Computed values

hexagonal NbN(10-11)/orthorhombic Ga(100) stack by r2SCAN+rVV10 -> work of separation 2.84 J/m^2, d_min (film–substrate) 2.72 angstrom, contact potential difference -0.83 eV
Au2Pb on ZnO(000-1) by r2SCAN meta-GGA -> interface energy 0.80 J/m^2